First-principles data

Q: What does r²SCAN give for FrPuSbO6 (C2/m)?
A: The net magnetic moment is 0.22 μB per atom.

Task: estimate the r2SCAN+U result for CuCr3O8 (C2/m).
Answer: net magnetic moment 0.25 μB per atom

Q: What does r²SCAN give for Gd3AmS6 (P21/m)?
A: The net magnetic moment is 0.60 μB per atom.

Q: What does r²SCAN give for Cr2TiS4 (C2/m)?
A: The net magnetic moment is 1.14 μB per atom.

Q: What does r2SCAN+U+rVV10 give for KVCl4 (I4_1/amd)?
A: The net magnetic moment is 0.33 μB per atom.

Task: estimate the r²SCAN result for Sc4Mg5 (I4/mmm).
Answer: net magnetic moment 0.00 μB per atom

Task: estimate the r²SCAN result for Ba3Sr4Ca (Immm).
Answer: net magnetic moment 0.00 μB per atom

Q: What does r²SCAN give for ZrFe4Ga (F-43m)?
A: The net magnetic moment is 1.33 μB per atom.

Q: What does r²SCAN give for Ba4Cu2O7 (P2_1/c)?
A: The net magnetic moment is 0.00 μB per atom.

Task: estimate the r²SCAN result for Ba2YCu2F11 (P3_2).
Answer: net magnetic moment 0.00 μB per atom

Task: estimate the r²SCAN result for Gd2YTaO7 (Cmcm).
Answer: net magnetic moment 0.00 μB per atom

Task: estimate the r²SCAN result for NiPt8Al2 (C2/m).
Answer: net magnetic moment 0.11 μB per atom

Task: estimate the r²SCAN result for Ca3La2Mg4 (P-3m1).
Answer: net magnetic moment 0.13 μB per atom

Task: estimate the r2SCAN+rVV10 result for KCeCdSe3 (Cmcm).
Answer: net magnetic moment 0.00 μB per atom

Q: What does r²SCAN give for Zr2FeZn (P4/mmm)?
A: The net magnetic moment is 0.11 μB per atom.

Q: What does r²SCAN give for ordered CoAs0.5P0.5 (Pmc2_1)?
A: The net magnetic moment is 0.15 μB per atom.